| formula | system | functional | remark | average polar displacement of Ti along a [Å] | average polar shift of Ti in the b direction [Å] | average polar displacement of Ti along c [Å] |
|---|---|---|---|---|---|---|
| (La, Cl) co-doped rutile TiO2 with 1 La replacing Ti and 1 Cl replacing O in 16 formula units | energetically most favorable arrangement found, stress-free (P1), referred to the ideal rutile cell with a ≤ b | LDA | not checked against measurements; the rutile cell can't hold a distortion that may lower it; functionals disagree on whether it's polar; undoped rutile TiO2 comes out much too soft; includes local shifts around the defects | 0.092 | 0.080 | 0.008 |
| 8-formula-unit perovskite CaTiO3 cell containing 2 K substituted for Ca and 1 vacant O site | unstressed, most stable arrangement identified, Pm space group, pseudo-cubic notation with a ≤ b ≤ c | LDA | not checked against measurements; the perovskite cell's tilts and polarity may come from its cation order; includes local shifts around the defects | 0.000 | 0.016 | 0.056 |